The 121Sb Mössbauer effect in MnSb₂Zr (C2/m) was studied in DFT (r2SCAN), where its ⟨δ⟩ relative to InSb equals 0.23 mm/s.
Within DFT (r2SCAN), AgCa₂In₇ (P-4m2) is found to have an absorption cross section per unit volume of a small sphere in water from 400 to 700 nm of 11 μm²/μm³ and an absorption cross section per unit volume of a small sphere in water from 700 to 1350 nm of 4.6 μm²/μm³.